First-principles data

1. La4Ni3O10 [I4/mmm], +0.8% biaxial strain in the (001) plane: PET-OMat-S (machine-learned potential) energy relative to the unstrained cell 1.454 meV/atom, mean in-plane stress, positive in tension 2.309 GPa
2. SnGe2Si3N8 [Pm, No. 6], +1.2% biaxial strain parallel to (001): PBEsol energy relative to the unstrained cell 3.079 meV/atom, mean in-plane stress, positive in tension 3.561 GPa